LDA run on CaF2-type NiSi2, (111) surface, 15.6 Å thin film finished: surface formation energy = 1.28 J/m²